Computed values

[DFT (PBEsol)] Fe3CoNi intermetallic (space group Cmcm): net moment = 1.94 μB per atom
[vdW-DF] Y2RuCo3 intermetallic (space group R-3m), on the lattice of Sc2RuCo3: net moment = 0.26 μB per atom
[DFT-LDA] 1T-VS2 (space group P-3m1): net moment = 0.00 μB per atom
[WC] Gd2O2S (space group P-3m1), on the lattice of Er2O2S: net moment = 2.80 μB per atom
[r2SCAN meta-GGA] CoPdAg2In intermetallic (space group P3m1), +1.6% biaxial strain in the (0001) plane: net moment = 0.42 μB per atom
[r2SCAN+rVV10] Pb2Fe2OS2F2 (space group I4/mmm), at 2 GPa: net moment = 0.89 μB per atom
[DFT (PBEsol)] GdIr2Ga2 intermetallic (space group I4/mmm), -1% uniaxial strain along [001]: net moment = 1.42 μB per atom
[MS1] Mn2Ni3Ag intermetallic (space group P4/mmm): net moment = 1.64 μB per atom